harmonic transition-state theory on rev-vdW-DF2 predicts that CH2N(CH2)CHC(ads) → CH2N(CH)CHC(ads) + H(ads) on Ni-terminated δ-Ni2Si(100) (axes b < a < c) (remark: this method missed its lab check on barriers) has a log10 of the rate constant of the forward reaction in s⁻¹ at 200 °C of 6.0, a log10 of the rate constant of the forward reaction in s⁻¹ at 300 °C of 7.2, a log10 of the rate constant of the forward reaction in s⁻¹ at 400 °C of 8.1 and a log10 kb (s⁻¹ per site, unit coverages) at 300 °C of 10.5.

spin-polarized r2SCAN+rVV10 on geometries relaxed without spin predicts that a shorted capacitor of polar (Pca21) Hf0.5Zr0.5O2 (001) between Mo(110) electrodes (8 cation planes thick, ordered alloy, bcc Mo strained to fit the film, abrupt single-domain model, polarization counted from cubic fluorite, with W in place of all the outermost cations and 1 O added for each outermost cation at its top interface, at the bottom electrode) (remark: the same calculation in r2SCAN+rVV10 missed its lab check; includes any change in the interface's bonding) has a change in electron barrier height on polarisation reversal (pointing away from the electrode minus towards it) of 0.19 eV.